First-principles data

Ba2ZrHfO6 (space group P4/mmm) was studied in GW (G0W0@PBE), where its computed band gap equals 4.78 eV.

GeSi7C8 (space group P3m1) (-1% axial strain in the [0001] direction) was studied in GFN1-xTB (tight binding), where its computed smallest direct gap equals 3.240 eV.